DFT results

transition-state theory on r²SCAN+rVV10 gives the reaction O-H* + MoOCl4 → O-MoOCl3* + HCl at a full inhibitor layer of bis(dimethylamino)dimethylsilane (bound by SiMe2(NMe2)2 + H* → SiC4H12N* + C2H7N; 1.8 per nm²), less one molecule per cell, on non-crystalline Al2O3 with 7.2 surface OH groups per square nanometer (1.11 nm² cell, gas at 10 Pa) (remark: not checked against measurements; one patch of a glass that a learned potential made; other bonds change too; the slab has a lower form; with estimated vibrations) a log10 of the net rate per site in s⁻¹, ignoring competing reactions (250 °C) of 4.2, a log10 of the net rate per site in s⁻¹, ignoring competing reactions (400 °C) of 4.1 and a log10 of the net rate per site in s⁻¹, ignoring competing reactions (550 °C) of 4.0.
DFT-LDA predicts that magnesium-doped TiO2 anatase (2 Mg in place of titanium and 2 vacant oxygen sites in 8 formula units) (lowest arrangement found, stress-free, space group P21, the ideal anatase cell's axes a ≤ b, single domain at 0 K and fixed strain) (remark: the same calculation in r2SCAN+rVV10 missed its lab check; the anatase cell is probably only metastable; the anatase cell is partly reconstructed) has a permittivity between fields of ±1 MV/cm (along c) of 21.8, a polarization induced by 1 MV/cm (along c, in the stiffer sense) of 1.84 μC/cm², an energy density stored at 1 MV/cm (along c, in the stiffer sense) of 0.91 J/cm³, a polarization induced by 1 MV/cm (along c, in the softer sense) of 1.84 μC/cm² and an energy density stored at 1 MV/cm (along c, in the softer sense) of 0.92 J/cm³.
r²SCAN predicts that an In atom (bonded to 5 O; 2.66 Å from the defect) at interstitial H (charge +1; as a hydroxyl; nearest metals Ga at 2.3 Å, In at 2.7 Å, In at 2.8 Å, Ga at 2.8 Å and In at 3.0 Å) in InGaZnO4 (amorphous) (remark: such values missed their lab check, which had only other elements; a learned potential made the glass) has a quadrupole coupling C_Q of ¹¹⁵In of -189 MHz and a field-gradient asymmetry η of 0.76.
r²SCAN on r²SCAN+rVV10 geometries predicts that a Si atom (in ClSi; bonded to Cl, and to 2 Ru and Al of the surface) of reacted SiCl2 (split into ClSi (on Al and Ru) and Cl (on Al and Ru)) on clean RuAl(110) slab (coverage 1.00 per nm²) (remark: other products may be lower) has a Bader charge of Si (ground state) of 1.08 e, a Bader charge of Si (with the core hole, counting its charge) of 0.13 e and an adsorbate's gain of Bader electrons with the core hole (which overstates the charge transfer) of 1.72.
CCSD(T)//ωB97X-D3(BJ) predicts that gaseous ZnMe(OMe) (name: methoxo(methyl)zinc) (remark: not checked against measurements; the ion is at best metastable) has an adiabatic electron affinity of -0.16 eV and an anion vertical detachment energy of 0.67 eV.
HSE06 on r²SCAN geometries gives an O atom (bonded to 3 In and 1 Ga; 3.43 Å from the defect) at interstitial H (charge +1; as a hydroxyl; nearest metals In at 2.6 Å, In at 2.6 Å, In at 2.9 Å, In at 3.2 Å and Ga at 3.4 Å) in amorphous In-Ga oxide (In:Ga = 2:1) (remark: such values missed their lab check; a learned potential made the glass) a quadrupole coupling C_Q of ¹⁷O of -2.47 MHz.
CCSD(T)//ωB97X-D3(BJ) gives the gas-phase dissociative electron attachment e⁻ + SiH3(nBu) → SiH3 + nBu⁻ (remark: not checked against measurements) a thermochemical threshold energy at 0 K of 3.60 eV.
ωB97X-D3(BJ) predicts that gaseous CClBrI2⁻ (doublet, anion of: bromochlorodiiodomethane) has a zero-point energy of 0.161 eV, a lowest harmonic wavenumber of 48 cm-1 and a highest harmonic wavenumber of 752 cm-1.